According to TASK, the O interstitial at SiO2/polar GaN interfaces (0.2 Å into the GaN from interface 1, the Ga face, (0001), of GaN against SiO2, bonded to 4 Ga at charge +2, bonded to 3 Ga at charge -2) (remark: one site in one model; includes a wider rearrangement of the stack; the defect moves or rebonds away from this site; its depth differs with its charge; the same calculation in HSE06 missed its lab check) has a +2/+1 CTL relative to the GaN VBM of 0.56 eV and a +1/0 CTL relative to the GaN VBM of 0.67 eV.